First-principles data

Heusler Rh2MnSi | r2SCAN | total magnetic moment per atom: 1.2 μB/atom
(001) NiPt6Mn2 surface (space group Fmmm), slab thickness = 11.6 Å | r2SCAN (remark: not the ground state) | total magnetic moment per atom: 1.2 μB/atom
Al2Zn2Ce (space group I4/mmm) | PBEsol | total magnetic moment per atom: 0.1 μB/atom
MoKRbCl4Br2 (space group C2) | HISS | total magnetic moment per atom: 0.2 μB/atom
Mo2TiZr2HfO12 (space group P1) | SCAN+rVV10 | total magnetic moment per atom: 0.2 μB/atom
HfVO4 (space group C2/m), (100) surface, 18.1 Å film | HSE06 | total magnetic moment per atom: 0.2 μB/atom
PuI3 (space group Cmcm) | optPBE-vdW | total magnetic moment per atom: 1.2 μB/atom
Ni2PdCo2, thin (10-11)-oriented layer, ~9 Å thick, indexed on the ordered crystal's axes | LDA | total magnetic moment per atom: 1.0 μB/atom
HfV2SnS8 (space group Pm), sheet, 1 layer | BEEF-vdW | total magnetic moment per atom: 0.2 μB/atom
Co4Ni3 (space group Immm), (100) surface, 3.6 Å film | PBEsol | total magnetic moment per atom: 1.3 μB/atom
V2CrCo (space group P4/mmm) | r2SCAN (remark: doubtful) | total magnetic moment per atom: 0.3 μB/atom
LiAgMn2TiSe6 (space group P312) | PBEsol | total magnetic moment per atom: 0.6 μB/atom